First-principles data

Within SG4, AlB2-type vanadium diboride (remark: without LO-TO splitting) is found to have an ω<sub>max</sub>(Γ) of 943 cm⁻¹.
Ti<sub>3</sub>Rh [Fm-3m] was studied in MACE-MPA-0 (machine-learned potential) (remark: not the ground state; without LO-TO splitting), where its ω<sub>max</sub>(Γ) equals 207 cm⁻¹.
Li<sub>3</sub>BiS<sub>4</sub> [I-42m] was studied in HSE06 (remark: without LO-TO splitting), where its ω<sub>max</sub>(Γ) equals 376 cm⁻¹.
Within HSE06, Heusler HfPd2Sn [Fm-3m] (+1.6% biaxial strain in the (001) plane) (remark: without LO-TO splitting) is found to have an ω<sub>max</sub>(Γ) of 154 cm⁻¹.
Within PBEsol, CaZn<sub>2</sub>PI<sub>3</sub> [Pm] (remark: without LO-TO splitting) is found to have an ω<sub>max</sub>(Γ) of 378 cm⁻¹.
Within LDA, ZnSnCl<sub>6</sub> [R-3] (remark: without LO-TO splitting) is found to have an ω<sub>max</sub>(Γ) of 304 cm⁻¹.
Cs2AgCl [P4/mmm] was studied in r²SCAN (remark: without LO-TO splitting), where its ω<sub>max</sub>(Γ) equals 106 cm⁻¹.
Zn<sub>4</sub>S<sub>2</sub>SeTe [I-42m] was studied in Stillinger-Weber (force field) (remark: without LO-TO splitting), where its ω<sub>max</sub>(Γ) equals 430 cm⁻¹.